gamma-Ba4Ta2O9 (P63/m) | GW (G0W0 from r²SCAN) | calculated energy band gap 6.09 eV
Y2NiSb2 (P63/mmc) | hybrid DFT (HSE06) | calculated energy band gap 0.00 eV
Tl2ReCl2F4 (C2/m) | hybrid DFT (HSE06) | calculated energy band gap 3.34 eV
KNaRuCl6 (P-31c) | r²SCAN+rVV10 | calculated energy band gap 0.48 eV
Y3ScO (Pm-3m) | DFT (r2SCAN) | calculated energy band gap 0.00 eV
U2Pu3NbN6 (C2/m) | hybrid DFT (HSE06) | calculated energy band gap 0.00 eV
SrZrBi2 (R-3m) | hybrid DFT (HSE06) | calculated energy band gap 0.00 eV
Li3Mg2PdO6 (C2/m) | DFT (r2SCAN) | calculated energy band gap 0.00 eV
NaBaCuF6 (P312) | hybrid DFT (HSE06) | calculated energy band gap 4.27 eV
Na3SmTb2S6 (C2/m) | hybrid DFT (HSE06) (remark: 4f levels left out) | calculated energy band gap 3.15 eV
AgS2IO8 (C2/m) | hybrid DFT (HSE06) | calculated energy band gap 3.10 eV
Tl4CaPu3O12 (Im-3m) | hybrid DFT (HSE06) | calculated energy band gap 1.97 eV
C6H14Cl2MnN2O4 (P21) | hybrid DFT (HSE06) | calculated energy band gap 5.12 eV
Rb3UNp2Se6 (C2/m) | r²SCAN+rVV10 | calculated energy band gap 0.23 eV
KBiCu2F8 (I422) | hybrid DFT (HSE06) | calculated energy band gap 4.80 eV
Nd2Mo2O7 (I41/a) | r²SCAN+U (remark: 4f levels left out) | calculated energy band gap 0.79 eV
Na4Li2SnO5 (I4mm) | hybrid DFT (HSE06) | calculated energy band gap 4.02 eV
YMn3(BO3)4 (R3) | hybrid DFT (HSE06) | calculated energy band gap 2.49 eV
CsHg4I (F-43m) | DFT (r2SCAN) | calculated energy band gap 0.90 eV
KPbVBr6 (P-31c) | hybrid DFT (HSE06) | calculated energy band gap 2.25 eV
Li2BaSiSe4 (I-42m) | hybrid DFT (HSE06) | calculated energy band gap 2.81 eV [experiment: band gap = 2.47 eV (tetragonal)]
NaCr2MoF8 (C2/m) | hybrid DFT (HSE06) | calculated energy band gap 3.42 eV
Zn2Ni3SbO8 (R-3m) | hybrid DFT (HSE06) | calculated energy band gap 0.00 eV
Tl2Fe(CO3)2 (C2/m) | hybrid DFT (HSE06) | calculated energy band gap 2.97 eV
Ti3Al5 (Cmmm) | DFT (r2SCAN) | calculated energy band gap 0.00 eV
BiOSe (I4/mmm) | GW (G0W0 from r²SCAN) | calculated energy band gap 1.07 eV
ZrNiGe (Pnma) | DFT (r2SCAN) | calculated energy band gap 0.00 eV
Sc3Mg2Ag3 (Immm) | DFT (r2SCAN) | calculated energy band gap 0.00 eV
RbBaZn2F8 (I-4) | DFT (r2SCAN) | calculated energy band gap 0.00 eV
Pt5In2S6 (P21/c) | DFT (r2SCAN) | calculated energy band gap 0.30 eV
Li15MgCd4 (P4/mmm) | DFT (r2SCAN) | calculated energy band gap 0.00 eV
CoIrO4 (Cmmm) | hybrid DFT (HSE06) | calculated energy band gap 0.64 eV